Calculated properties

HSE06 hybrid DFT run on TlAu3O6 [C2/m] finished: calculated 1L band gap = 3.25 eV
r2SCAN+rVV10 run on Sr2CaI6 [C2/m] finished: calculated 1L band gap = 4.55 eV, calculated lowest single-layer direct bandgap = 4.63 eV, calculated SOC-included band gap E_g of the monolayer = 4.22 eV
r2SCAN+rVV10 run on HgIn2Se3 [C2/m] finished: calculated 1L band gap = 1.89 eV, calculated lowest single-layer direct bandgap = 2.04 eV, calculated SOC-included band gap E_g of the monolayer = 1.86 eV
r2SCAN+rVV10 run on YPS4 [C2/m] finished: calculated 1L band gap = 2.16 eV